First-principles data

the reaction Ta(N(CH3)2)5* + H* → Ta(N(CH3)2)4* + HN(CH3)2* on Al-terminated Al3Ta(110) by optB88-vdW//rev-vdW-DF2 (remark: this method puts whole depositions too far uphill) -> ΔE_rxn (species adsorbed separately) -1.68 eV
SiH₃SiH₂* → SiH₃* + SiH₂* on Mo(110) by RPBE//rev-vdW-DF2 (remark: not checked against measurements) -> ΔE_rxn (species adsorbed separately) -1.42 eV
clean W(110), reaction Zr(NMe2)4 → Zr(NMe2)3* + NMe2* (Zr(NMe2)4 = tetrakis(dimethylamido)zirconium) at a full inhibitor layer of acetylacetone (enol) (bound by Hacac → C5H7O2* + ½ H2; 2.7 per nm²), 1.48 nm² supercell by rev-vdW-DF2//r2SCAN+rVV10 (remark: not checked against measurements; the inhibitors move aside, over an unknown barrier) -> final-state energy with products adsorbed, relative to reactants at infinite separation 1.54 eV
bond-breaking step that turns adsorbed CH₃CH into adsorbed CH₃C plus hydrogen adatom on Co/Si-terminated CoSi₂(110) by rev-vdW-DF2 (remark: not checked against measurements) -> ΔE_rxn (species adsorbed separately) 0.39 eV
the reaction SiCl2OH* → SiCl2* + OH* on Si-terminated tetragonal MoSi2(112) by r2SCAN+rVV10//rev-vdW-DF2 (remark: not checked against measurements) -> ΔE_rxn (species adsorbed separately) -0.15 eV
(101)-oriented α-cristobalite SiO₂ with 4.9 single surface silanol groups per square nanometer, etch step (*O)SnF3 + HF(g) + H2O(g) → *OH + H2O(g) + SnF4(g) (HF breaking the last Sn-O back bond, with H2O as the proton's relay; once the site has reacted with 2 HF; Sn in place of the reacting Si atom; the site also has a dative bond to *OH), 1.63 nm² surface cell by rev-vdW-DF2//r2SCAN+rVV10 (remark: not checked against measurements) -> reaction energy from separated reactants to separated products at the most favorable site found 0.73 eV
the reaction PF3* → PF2* + F* on Co(0001) by optB88-vdW//rev-vdW-DF2 (remark: not checked against measurements) -> ΔE_rxn (species adsorbed separately) 0.06 eV
reaction Ti(N(CH3)2)* + H* → Ti* + HN(CH3)2* on Si/Ti-terminated C54-TiSi2(131) (axes a < b < c) by optB88-vdW//rev-vdW-DF2 (remark: this method puts whole depositions too far uphill) -> ΔE_rxn (species adsorbed separately) 0.41 eV
clean TiN(100) slab, etch step CCl4(g) → CCl3 (on 2 Ti) + Cl (on 1 Ti), where the CCl3 is held only through its Cl, with no bond from its C to the surface (CCl4 breaking its C-Cl bond), 1.16 nm² surface cell by r2SCAN+rVV10 (remark: not checked against measurements; a far lower form of the product probably exists) -> product energy with respect to the separated reactants -2.96 eV
amorphous Ta₂O₅ substrate (OH density 4.7/nm²) after the Ru(EtCp)2 precursor chemisorbs on O-H* and loses one ligand as EtCpH to leave O-Ru(EtCp)*, reaction Ru(EtCp)* + H2 → RuH* + EtCpH, 1.27 nm² supercell by HSE06-D3(BJ)//r2SCAN+rVV10 (remark: not checked against measurements; one patch of a glass that a learned potential made; other bonds change too; the slab has a lower form) -> final-state energy with products adsorbed, relative to reactants at infinite separation 0.20 eV
surface reaction SiH₂N(C(CH₃)(NCH₃))(CH₃)(ads) → SiHN(C(CH₃)(NCH₃))(CH₃)(ads) + H(ads) on Ir(111) by RPBE//rev-vdW-DF2 (remark: not checked against measurements) -> ΔE_rxn (species adsorbed separately) -1.09 eV
ring-opening reaction of cyclo[CCCH₂CHCHCHCHCH]* to adsorbed CH₂CHCHCHCHCHCC over Cu(111) by rev-vdW-DF2 (remark: not checked against measurements) -> ΔE_rxn (species adsorbed separately) 0.15 eV